We ran r2SCAN meta-GGA on Y/Nb co-doped tetragonal ZrO2 (P42/nmc) with 6.25% Y and 6.25% Nb on the cation sites (polar-phase (001) in-plane lattice, ε∥ = 0%, this phase in its lowest-energy epitaxial orientation, single quasirandom Zr28Y2Nb2O64 supercell) (remark: not checked against measurements) and found that its shortest edge of the pseudocubic cell is 5.080 Å, its middle edge of the pseudocubic cell is 5.103 Å and its longest edge of the pseudocubic cell is 5.293 Å.

When the band of the bend of NH bonded to two Si (the 3rd highest in wavenumber of 4 such; one mode per cell) at the reacting site after the step N-H* + Si(nPr)Cl3 → N-Si(nPr)Cl2* + HCl on β-Si3N4(0001) (NH2: 6.0 nm⁻², NH: 6.0 nm⁻²) (computational cell 1.5 nm² in area) is calculated with rev-vdW-DF2 (remark: such values missed their lab check in r2SCAN+rVV10; the product may have lower forms), the harmonic wavenumber is 1151 cm-1.

We ran DD-r2SCAN on substitutional Pt on the Si site (Pt_Si) in 4H-silicon carbide (No. 186) (most stable configuration of each charge state) (remark: the spin is unsure; not checked against measurements) and found that its lowest principal value of the elastic dipole (positive if it expands the crystal) (charge 0) is 4.9 eV, its middle principal value of the elastic dipole (positive if it expands the crystal) (charge 0) is 12.6 eV and its highest principal value of the elastic dipole (positive if it expands the crystal) (charge 0) is 12.9 eV.

We ran rev-vdW-DF2 on the reaction SiHCH2CHCH2* → SiCH2CHCH2* + H* on Si-terminated IrSi(011) (axes b < a < c) (remark: this method missed its lab check) and found that its activation barrier from the adsorbed reactant is 0.44 eV.

We ran HSE06 hybrid DFT on the C_O substitution in the TiN(001)/amorphous Al2O3/TiN(001) sandwich (2.1 Å from the outermost atomic plane of the electrode at interface 1, coordinated by 3 Al and 1 Ti, 8.6×10¹³ cm⁻²) (remark: one site in one model) and found that its number of Bader electrons that the electrode gains from the defect is -0.85 and its Bader charge of the C atom is -2.48 e.

We ran r2SCAN meta-GGA on substitutional Mg on the B site (Mg_B) in hexagonal boron nitride (at the experimental lattice parameters, charge state -1) (remark: such values missed their lab check, which had only other elements) and found that its initial-state B 1s binding-energy shift from the perfect crystal (one atom 2.5 Å from the defect's centre) is -1.69 eV, its initial-state B 1s binding-energy shift from the perfect crystal (mean over 5 atoms 2.6 Å from the defect's centre) is -1.69 eV and its initial-state B 1s binding-energy shift from the perfect crystal (mean over 3 atoms 3.2 Å from the defect's centre) is 0.01 eV.

When HfSb (Cmcm) (r2SCAN structure, axes a < b < c) is calculated with r2SCAN with spin–orbit coupling, the product ρλ of resistivity and mean free path (constant mean free path, along a) is 26.1 ×10⁻¹⁶ Ω m², the product ρλ of resistivity and mean free path (constant mean free path, along b) is 30.7 ×10⁻¹⁶ Ω m², the product ρλ of resistivity and mean free path (constant mean free path, along c) is 36.0 ×10⁻¹⁶ Ω m² and the product ρλ of resistivity and mean free path (constant mean free path, from the conductivity's mean over directions) is 30.4 ×10⁻¹⁶ Ω m².

We ran r2SCAN+rVV10//rev-vdW-DF2 on CuBr2 (C2/m) (remark: has imaginary modes; open d shells are described poorly without a U; on a k-mesh that can miss the band edges) and found that its calculated band gap is 0.05 eV.

We ran ωB97M-V//ωB97X-D3(BJ) on the gas-phase dissociative ionization e⁻ + SiF(NMe2)2 → SiF(NMe2)⁺ + NMe2 + 2 e⁻ (remark: not checked against measurements) and found that its thermochemical threshold energy at 0 K is 10.68 eV.

When substitutional Nb on the Si site (Nb_Si) in zirconium silicate (No. 141) is calculated with r2SCAN with HSE06 band edges (remark: less sure for a partly filled d or f shell; the host's gap may be too narrow; this method missed its lab check), the transition level above valence band (+1/0) is 4.81 eV, the transition level below conduction band (+1/0) is 1.63 eV, the transition level above valence band (0/-1) is 5.62 eV and the transition level below conduction band (0/-1) is 0.83 eV.

When the Sc-Sn compound Sc5Sn3 (No. 193) (relaxed using the r2SCAN functional) is calculated with r2SCAN meta-GGA, the ballistic conductance per area (across the (0001) plane) is 0.219 ×10¹⁵ S/m², the ballistic conductance per area (across the (10-10) plane) is 0.191 ×10¹⁵ S/m², the ballistic conductance per area (across the (11-20) plane) is 0.191 ×10¹⁵ S/m² and the ballistic conductance per area (across the (10-11) plane) is 0.211 ×10¹⁵ S/m².

We ran r2SCAN meta-GGA on a Zn atom (bonded to 4 O; 3.99 Å from the defect) at an O vacancy holding one H (charge +1; as H on metal; the missing O was bonded to 2 In and 1 Ga; nearest metals In at 2.1 Å, In at 2.2 Å, Ga at 2.9 Å, Zn at 3.8 Å and Zn at 4.1 Å) in reduced-density amorphous InGaZnO4 (ρ = 5.53 g cm⁻³) (remark: such values missed their lab check; a learned potential made the glass) and found that its quadrupole coupling C_Q of ⁶⁷Zn is -23.0 MHz and its field-gradient asymmetry η is 0.15.

When the Ru + Pb system (two neutral atoms in free space) (ΔE = E_pair − ΣE_atom, lowest electronic state identified) is calculated with scalar-relativistic CCSD(T) (remark: not checked against measurements; lacks spin-orbit coupling, which matters here), the interaction energy (1.1 Å apart) is 195.7 eV, the interaction energy (1.2 Å apart) is 128.3 eV, the interaction energy (1.3 Å apart) is 84.07 eV, the interaction energy (1.4 Å apart) is 54.69 eV, the interaction energy (1.8 Å apart) is 7.543 eV and the interaction energy (2 Å apart) is 0.927 eV.

When niobium on a ruthenium site at an I1-type (0001) stacking fault in ruthenium (No. 194) is calculated with PBEsol on r2SCAN geometries (remark: not checked against measurements), the segregation energy (on the site nearest the fault plane, negative if bound) is -0.169 eV.

We ran r2SCAN-D4//rev-vdW-DF2 on the sublimation Zn2(C7H12NS2)4(s) → Zn2(C7H12NS2)4(g) (C7H12NS2 has SMILES CC1CCN(C(=S)[S-])CC1) (molecular crystal in the P-1 structure, primitive cell of 1 formula unit) (remark: the same calculation in rev-vdW-DF2 missed its lab check on differences between like compounds) and found that its static sublimation energy (no vibrations) is 247.3 kJ/mol, its sublimation enthalpy at 298 K (estimated as the static energy minus 2RT) is 242.4 kJ/mol and its D4 dispersion part of the static sublimation energy is 151.1 kJ/mol.

We ran HSE06 hybrid DFT on a regular near-interfacial C-C bond in SiO2-on-4H-SiC model 4 (polar basal planes) (1.1 Å into the 4H-SiC from interface 1, the Si face, (0001), of 4H-SiC against SiO2, total charge 0, reaction: C-C + NH3 → C-NH2 + H-C) (remark: one path at one site in one model; not checked against measurements) and found that its energy of the initial state relative to the neutral site alone and NH3 in the gas is 0.77 eV, its energy of the transition state relative to the neutral site alone and NH3 in the gas is 4.06 eV and its energy of the final state relative to the neutral site alone and NH3 in the gas is 1.99 eV.